When Nb substituting for Ti (site 1 of 2) in Ti3Sn [I4/mmm] (1 in 27) is calculated with r2SCAN, the density of states within about 0.4 eV of the Fermi energy is 1.134 states/eV per atom.

When Ni<sub>8</sub>PtSi<sub>3</sub> [P-1] (mid pair) is calculated with r²SCAN+SOC, the density of states within about 0.4 eV of the Fermi energy is 0.679 states/eV per atom.